With PET-OMat-S+D3(BJ) (machine-learned potential), we obtain for a neutral Ti vacancy ($\mathrm{V_{Ti}}$) in HfZr$_2$TiO$_8$ (space group I-4) (vs. pure elements, 48 atoms/cell) a formation energy of 15.00 eV.

Calculations on neutral antisite Be on the Mg sublattice ($\mathrm{Be_{Mg}}$) in MgBe$_2$As$_2$ (space group P-3m1) (vs. pure elements, 45 atoms/cell) with PBEsol yield a formation energy of 1.88 eV.

With r²SCAN, we obtain for a neutral Sn vacancy ($\mathrm{V_{Sn}}$) in copper cobalt tin sulphide (space group I-42m) (vs. pure elements, 32 atoms/cell) (remark: doubtful: it includes the strain energy of another functional's geometry) a formation energy of 2.88 eV.

With PET-MAD-S 1.6 (machine-learned potential), we obtain for neutral Li in an interstitial position ($\mathrm{Li_{i}}$) in InGaS$_3$ (space group R32) (vs. pure elements, 30 atoms/cell) a formation energy of -1.75 eV.

Calculations on neutral O in an interstitial position ($\mathrm{O_{i}}$) in InGaS$_2$ (space group R3m) (vs. pure elements, 28 atoms/cell) with PBEsol+D3(BJ) (remark: doubtful: it includes the strain energy of another functional's geometry) yield a formation energy of -0.86 eV.

With PET-OMAD-S (machine-learned potential), we obtain for a neutral Pt vacancy ($\mathrm{V_{Pt}}$) (next to 6 Te) in mitrofanovite Pt$_3$Te$_4$ (supercell of 28 atoms, under tellurium-rich conditions) a formation energy of 1.66 eV.

With r²SCAN, we obtain for a neutral Si vacancy (site 2 of 5) in GeSi5N8 (space group Pm) (28-atom cell, from the pure elements) (remark: doubtful: it includes the strain energy of another functional's geometry) a formation energy of 11.92 eV.

With PBE, we obtain for a neutral As vacancy ($\mathrm{V_{As}}$) (site 4 of 6) in GaAl$_5$As$_6$ (space group Cm) (vs. pure elements, 36 atoms/cell) (remark: doubtful) a formation energy of 3.33 eV.

Calculations on a neutral Al interstitial in Al3As2Sb (space group P3m1) (24-atom cell, from the pure elements) with MACE-MPA-0 (machine-learned potential) yield a formation energy of 1.71 eV.

Calculations on a neutral H interstitial in CaF2 (space group Fm-3m) (24-atom cell, Ca-rich) with PBEsol yield a formation energy of 2.50 eV.

Calculations on neutral antisite Br on the Sr sublattice ($\mathrm{Br_{Sr}}$) in strontium dibromide (space group Pnma) (supercell of 24 atoms, under bromine-rich conditions) with RPBE (remark: doubtful: it includes the strain energy of another functional's geometry) yield a formation energy of 0.40 eV.

Calculations on a neutral Si vacancy ($\mathrm{V_{Si}}$) (next to 2 Ge, 3 Si and 5 W) in W$_3$Ge$_2$Si$_4$ (space group Fmm2) (vs. pure elements, 27 atoms/cell) with MACE-MPA-0 (machine-learned potential) yield a formation energy of 1.58 eV.

With MACE-MPA-0 (machine-learned potential), we obtain for a neutral Lu vacancy in LuAl3O6 (space group R3) (40-atom cell, from the pure elements) a formation energy of 11.42 eV.

With PBEsol, we obtain for a neutral Sb vacancy ($\mathrm{V_{Sb}}$) (site 1 of 2) in a sheet of GeSb$_2$STe$_3$ (vs. pure elements, 28 atoms/cell) a formation energy of 0.98 eV.

Calculations on the neutral Se self-interstitial ($\mathrm{Se_{i}}$) in CdZn$_3$S$_2$Se$_2$ (space group Cm) (+2.4% biaxial epitaxial strain on (11-20) (ordered-phase indexing), 32-atom simulation cell, elemental phases as reference) with PET-OMAD-S+D3(BJ) (machine-learned potential) yield a formation energy of 1.44 eV.

With PBEsol, we obtain for a neutral Al vacancy (4-fold site) in GaAlO3 (space group P1) (30-atom cell, from the pure elements) a formation energy of 12.35 eV.

With PBE+D3(BJ), we obtain for neutral O in an interstitial position ($\mathrm{O_{i}}$) in 2H-niobium(IV) selenide (space group P6$_3$/mmc) (supercell of 24 atoms, under niobium-rich conditions) a formation energy of -0.78 eV.

With PBEsol, we obtain for neutral antisite Sb on the Bi sublattice ($\mathrm{Sb_{Bi}}$) in Al$_3$GaSb$_3$Bi (space group Pmm2) (vs. pure elements, 32 atoms/cell) a formation energy of -0.46 eV.

With r²SCAN, we obtain for the neutral Ga self-interstitial ($\mathrm{Ga_{i}}$) in CuAu-I-type Ga$_2$AsSb (vs. pure elements, 32 atoms/cell) (remark: doubtful) a formation energy of 2.30 eV.

With SevenNet-l3i5 (machine-learned potential), we obtain for the neutral Ga self-interstitial ($\mathrm{Ga_{i}}$) in In$_5$GaP$_6$ (space group P3m1) (vs. pure elements, 36 atoms/cell) a formation energy of 2.02 eV.

Calculations on neutral antisite La on the Ir sublattice ($\mathrm{La_{Ir}}$) in La$_2$Ir$_2$I (space group P6$_3$/mmc) (vs. pure elements, 30 atoms/cell) with PET-OMat-S (machine-learned potential) yield a formation energy of 2.23 eV.

Calculations on a neutral Sn vacancy ($\mathrm{V_{Sn}}$) (site 2 of 2) in Sn$_2$Si$_7$C (space group P1) (vs. pure elements, 30 atoms/cell) with r²SCAN (remark: doubtful: it includes the strain energy of another functional's geometry) yield a formation energy of 1.26 eV.

With PET-OMat-S (machine-learned potential), we obtain for the neutral Al self-interstitial ($\mathrm{Al_{i}}$) in Al$_5$Sb$_4$Bi (space group I-4m2) (vs. pure elements, 50 atoms/cell) a formation energy of 1.64 eV.

With PBEsol, we obtain for a neutral Cu vacancy ($\mathrm{V_{Cu}}$) in RuCuAl (space group Fmmm) (vs. pure elements, 24 atoms/cell) a formation energy of 0.69 eV.

With PBE, we obtain for a neutral Al vacancy ($\mathrm{V_{Al}}$) in AlSc$_4$N$_5$ (space group R-3m) (vs. pure elements, 40 atoms/cell) (remark: doubtful) a formation energy of 7.66 eV.

Calculations on neutral Li in an interstitial position ($\mathrm{Li_{i}}$) in caesium calcium chloride (space group Cmmm) (-1.5% biaxial epitaxial strain on (110) (ordered-phase indexing), 30-atom simulation cell, elemental phases as reference) with r²SCAN (remark: doubtful: it includes the strain energy of another functional's geometry) yield a formation energy of 2.07 eV.

Calculations on neutral antisite Li on the Sn sublattice ($\mathrm{Li_{Sn}}$) in Li$_2$AgSn (space group Fm-3m) (vs. pure elements, 32 atoms/cell) with PBEsol+D3(BJ) (remark: doubtful: it includes the strain energy of another functional's geometry) yield a formation energy of 0.79 eV.

Calculations on a neutral Te vacancy ($\mathrm{V_{Te}}$) (next to 2 Cd and 2 Mg) in Mg$_2$CdHgTe$_4$ (space group P1) (vs. pure elements, 32 atoms/cell) with PET-OMat-S (machine-learned potential) yield a formation energy of 2.77 eV.

Calculations on a neutral S vacancy ($\mathrm{V_{S}}$) (site 5 of 5) in Mo$_4$S$_5$Se$_3$ (space group P3m1) (vs. pure elements, 36 atoms/cell) with rev-vdW-DF2 yield a formation energy of 3.29 eV.

Calculations on a neutral Ge vacancy in Si2CGe (space group R3m) (28-atom cell, from the pure elements) with r²SCAN (remark: doubtful: it includes the strain energy of another functional's geometry) yield a formation energy of -2.86 eV.

With PBE+D3(BJ), we obtain for a neutral Te vacancy ($\mathrm{V_{Te}}$) (site 1 of 5) in Al$_7$Te$_{10}$ (space group R32) (supercell of 34 atoms, under tellurium-rich conditions) (remark: doubtful: it includes the strain energy of another functional's geometry) a formation energy of 2.59 eV.

Calculations on a neutral Se vacancy (site 3 of 4) in Hg4TiGeSe8 (space group C2) (28-atom cell, from the pure elements) with r²SCAN yield a formation energy of 1.86 eV.